rev-vdW-DF2 predicts that the band of the Si-Cl stretch of Cl bonded to Si (mixed with the motion of the slab's own bonds; 2 modes per cell) at the reacting site after the step SiH2Cl2(g) → SiH2Cl* + Cl* (at the two atoms of one dimer (bare Si and bare Si)) on Si(001)-(2×1) slab with the remaining surface sites passivated by hydrogen (2.4 nm² surface cell) (remark: the product may have lower forms) has a mean bond length ⟨r⟩ of the stretching bonds of 2.091 Å. r²SCAN+rVV10 gives the band of the Si-O stretch of OH bonded to Si (mixed with the bend of OH bonded to Si; the higher in wavenumber of 2 such; one mode per cell) at the reacting site before the step O-SiHCl2* + H2O → O-SiHCl(OH)* + HCl (earlier: SiHCl3 binds at O-H and loses Cl as HCl) on amorphous SiO$_{2}$ with 4.1 OH/nm² (1.5 nm² surface cell) (remark: one small patch, and a learned potential made the glass) a mean bond length ⟨r⟩ of the stretching bonds of 1.592 Å, a Cartesian IFC between the bonded atoms in the bond direction of 32.7 eV/Å² and a fraction of the band's vibrational character from the assigned motion of 46 %.